{"formula": "Ca3LaAu2 intermetallic", "sg": "Pmc2_1", "xc": "r2SCAN", "E_form [eV per atom]": -0.62}
{"formula": "Zr2PbC", "sg": "P63/mmc", "xc": "r2SCAN", "E_form [eV per atom]": -0.80}
{"formula": "Cd2Ge2As3N", "sg": "C2", "xc": "r2SCAN", "E_form [eV per atom]": -0.04}
{"formula": "Sr4As2O", "sg": "I4/mmm", "xc": "r²SCAN+rVV10", "E_form [eV per atom]": -1.88}